crystal; space group; system; method; remark; result
TiHfCN; P4/mmm, No. 123; -; DFT (PBE); -; "D(E) averaged from about 0.2 eV below to about 0.2 eV above EF 0.293 states/eV per atom; average electron speed at the Fermi level 6.701 10⁵ m/s"
BaSrZrTiO₆; Pmm2, No. 25; -; DFT (PBE); doubtful: the cell and its end members may not have kept one structure; ΔH_mix relative to Ba₂ZrTiO₆ (P4mm) and Sr₂ZrTiO₆ (P4mm) 3.839 meV per atom
Ag; Fm-3m; neutral H interstitial, 27-atom cell, from the pure elements; DFT-LDA; doubtful: it includes the strain energy of another functional's geometry; ΔEf -0.02 eV
chalcopyrite copper indium sulfide(110) surface; I4̄2d, No. 122; 7.9 Å thin film; r2SCAN meta-GGA; doubtful: it includes the strain energy of another functional's geometry; surface energy σ 0.51 J/m^2
NbW2S6; Cm; -; GFN1-xTB (tight binding); -; D(E) averaged from about 0.4 eV below to about 0.4 eV above EF 0.474 states/eV per atom
Be3Zn3S4Se2; Cm; -; HSE06@PBE; -; calculated Eg (direct) 3.955 eV
LaPd₂As₂(100) surface; I4/mmm, No. 139; 6.4 Å thin film; DFT (PBE); -; work function φ 3.73 eV
W₃Ge₂Si₄; Fmm2, No. 42; neutral missing germanium atom, 27-atom cell, chemical potentials of the pure elements; vdW-DF; doubtful: it includes the strain energy of another functional's geometry; ΔEf 0.82 eV
Mg2MnB6; C2/m; -; SevenNet-0 (machine-learned potential); -; "shear modulus (VRH average) 108.4 GPa; Young's modulus E in the Hill approximation 276.0 GPa"
θ-tantalum mononitride; -; -; r2SCAN+SOC; -; D(E) averaged from about 0.4 eV below to about 0.4 eV above EF 0.033 states/eV per atom
L12 PdNi₃; -; -; AM05; -; "D(E) averaged from about 0.2 eV below to about 0.2 eV above EF 1.776 states/eV per atom; average electron speed at the Fermi level 2.495 10⁵ m/s; near-EF spin polarization -79.18 %; largest on-site spin moment 0.716 μB"
Ag8O3F; P-3m1; -; DFT (PBEsol); -; E_form -0.19 eV atom⁻¹
BiSbTe3; -; sheet; DFT (PBE); -; electron affinity χ 4.33 eV
MnFe₆(100) surface; C2/m, No. 12; 13.1 Å thin film; r2SCAN meta-GGA; -; "D(E) averaged from about 0.2 eV below to about 0.2 eV above EF 0.772 states/eV per atom; near-EF spin polarization -10.85 %; largest on-site spin moment 2.933 μB"
BaSeS; Cc; (010) surface, 9.8 Å film; DFT (PBE); -; ionization energy 4.37 eV
SrScSn₂Si₂; Amm2, No. 38; -; DFT (PBEsol); -; calculated VBM–CBM gap 0.00 eV